Simulation summary

Crystal & Space group & System & Theory & Peak dimensionless figure of merit for electron carriers at 300 K with the calculated phonon thermal conductivity κ$_{ph}$ \\
\hline
Ga2GeTe & I-42d & - & derived from AMSET without the carriers' screening of phonons (r2SCAN's bands fitted to HSE06's, with spin-orbit coupling), and from the phonons' Boltzmann equation (r2SCAN) & 0.0267 \\
ordered ZnSe$_{0.75}$S$_{0.25}$ & I-42m, No. 121 & temperature: 300 & derived from AMSET without the carriers' screening of phonons (r2SCAN's bands fitted to HSE06's, with spin-orbit coupling), and from the phonons' Boltzmann equation (r2SCAN+rVV10) & 0.005 \\
TlSbP$_{2}$S$_{6}$ & P2$_{1}$, No. 4 & - & derived from AMSET without the carriers' screening of phonons (r2SCAN's bands fitted to HSE06's, with spin-orbit coupling), and from the phonons' Boltzmann equation (r2SCAN+rVV10) & 0.075 \\
Bi$_{2}$ScSe$_{4}$Cl & C2/m, No. 12 & - & derived from AMSET without the carriers' screening of phonons (r2SCAN's bands fitted to HSE06's, with spin-orbit coupling), and from the phonons' Boltzmann equation (r2SCAN+rVV10) & 0.0484 \\